| Crystal | Case | Functional | Remark | Mo–O_phenolic distance [Å] | Shortest bond distance between molybdenum and an aqua ligand [Å] | d_max(Mo–OH2) [Å] |
|---|---|---|---|---|---|---|
| aqueous [Mo(C₆H₄O₂)(H₂O)₄]⁺ ion | octahedral, quartet, ligand bound by 2 phenolic O; ligand, in any protonation state: catecholate | B3LYP-D4/C-PCM with no outer waters | a structure keeps a stray imaginary mode | 2.034 | 2.175 | 2.219 |